compound, space group, case, functional, net magnetization [μB per atom], experiment
ZnMnLa₆N₂, "I4/mmm, tetragonal", -2.4% biaxial strain in the (110) plane, GGA-PBEsol, 0.33, -
Pd₇Fe₂, "Fmmm, orthorhombic", -, r2SCAN+rVV10, 1.02, -
NiNb, "P4/mmm, tetragonal", on the lattice of VNi, GGA-PBEsol, 0.00, -
NiIr3Co4, C222, -, r2SCAN+rVV10, 1.18, -
L21 GaCo₂Ta, -, -1.2% biaxial strain in the (001) plane, r²SCAN, 0.50, -
VZr₂N₃, "Immm, orthorhombic", -, revTPSS, 0.29, -
Co₂VTiSb₂, "P-4m2, tetragonal", -, optB86b-vdW+SOC, 0.17, -
triiron aluminide (Fe₃Al), "Fm-3m, cubic", +2.4% biaxial strain in the (111) plane, r2SCAN+SOC, 1.90, unstrained Fe3Al (Fm-3m): saturation moment per atom = 1.3 μB